1. KMgSbBr2Cl4 (C2): r²SCAN+rVV10 heat of formation -1.65 eV/atom
2. AuSn (Immm, no. 71): RPA@r²SCAN (remark: doubtful: it includes the strain energy of another functional's geometry) heat of formation -0.06 eV/atom; vs measured: AuSn (hexagonal, P63/mmc): formation enthalpy -30.5 kJ/mol (298 K)
3. V2MoO8 (Cmm2, no. 35): DFT (PBEsol) heat of formation -2.20 eV/atom
4. WMo2Ni (R-3m, no. 166): PET-OMat-S (machine-learned potential) heat of formation 0.33 eV/atom
5. Y2Ga4AlInN8 (Amm2, no. 38): PET-OMat-S (machine-learned potential) heat of formation -0.70 eV/atom
6. Zr2Ni3Si4 (P-3m1, no. 164): DFT-LDA (remark: doubtful: it includes the strain energy of another functional's geometry) heat of formation -0.47 eV/atom
7. Rb2SrCdAs2 (P-4m2): DFT (r2SCAN) heat of formation -0.78 eV/atom
8. Mg2FeIr4Ge3 (P-4m2, no. 115): DFT (PBEsol) heat of formation -0.27 eV/atom
9. C12H24N2S2 (P-1, no. 2): r²SCAN+D3(BJ) heat of formation -0.19 eV/atom
10. Nb4Co3 (P6/mmm): RPA@r²SCAN heat of formation -0.12 eV/atom
11. ScFeSi (Pnma, no. 62): WC (remark: doubtful: it includes the strain energy of another functional's geometry) heat of formation -0.75 eV/atom
12. Na2AgBiS4 (P-42c, no. 112), P-4 order with 67% unlike pairs: GAM (remark: doubtful: it includes the strain energy of another functional's geometry) heat of formation -0.34 eV/atom
13. ZnWS4 (P2/c): DFT (PBEsol) heat of formation -0.39 eV/atom
14. Sn3Ge6Si5 (R3m, no. 160): revTPSS (remark: doubtful: it includes the strain energy of another functional's geometry) heat of formation 0.10 eV/atom
15. Ta7Ag6 (R-3m, no. 166): optB88-vdW (remark: doubtful: it includes the strain energy of another functional's geometry) heat of formation 0.48 eV/atom
16. Co5Ge3 (Cmmm): DFT (PBEsol) heat of formation -0.21 eV/atom